crystal  space group  case  method  remark  result
NbAu2  P6/mmm  Cd substituting for Nb, 1 in 9  r2SCAN+SOC  -  near-Fermi-level density of states (DOS, window half-width ≈ 0.4 eV) 0.387 states/eV per atom
monoclinic ZrTi2PdSi4  Pm  germanium substituting for silicon (Ge_Si) (next to 2 Pd, 2 Si and 4 Ti), with 25% germanium  WC  -  near-Fermi-level density of states (DOS, window half-width ≈ 0.4 eV) 0.488 states/eV per atom
Mn3Ni  P63/mmc  -  DFT (LDA)  -  near-Fermi-level density of states (DOS, window half-width ≈ 0.2 eV) 0.648 states/eV per atom
MgTaRh2  P4/mmm  Nb substituting for Ta, 1 in 8  PET-OMAD-S (machine-learned potential)  -  energy of substitution 0.22 eV
monoclinic Mg8Pt2Ni  C2/m  (110) surface, 12.8 Å thick layer  SOGGA  doubtful: it includes the strain energy of another functional's geometry  surface energy 1.16 J/m^2
trigonal Cd6S2Se3Te  P31m  -  MACE-MPA-0 (machine-learned potential)  -  V/N 29.8 Å^3/atom
Pd4Si  Fdd2  Ge substituting for Si, 12.5% Ge  WC  doubtful: the cells may differ in a second way, such as a distortion that only some of them made, so their differences needn't come from the stated change  near-Fermi-level density of states (DOS, window half-width ≈ 0.4 eV) 0.475 states/eV per atom
cubic Rb2InBiI6  Fm-3m  -  DFT-HSE06  -  D_calc 4.186 g/cm³; mean NN distance 3.360 angstrom; length of lattice vector a 12.59 angstrom; average distance d_avg from Rb to the 12 nearest atoms 4.450 angstrom
orthorhombic UWC2  Pnma  (100) surface, 11.2 Å thick layer  r2SCAN+rVV10+SOC  -  near-Fermi-level density of states (DOS, window half-width ≈ 0.2 eV) 1.146 states/eV per atom
orthorhombic Pd8CuSi2  Immm  (001) surface, 17.1 Å thick layer  DFT-r2SCAN  -  calculated bandgap 0.00 eV
LaCu2SnSb  P4/nmm  (110) surface, 4.4 Å film  MACE-MPA-0 (machine-learned potential)  doubtful: the cells may differ in a second way, such as a distortion that only some of them made, so their differences needn't come from the stated change  surface energy 0.71 J/m^2
WMo2Cr  P4/mmm  (110) surface, 8.7 Å film  SevenNet-0 (machine-learned potential)  -  surface energy 2.75 J/m^2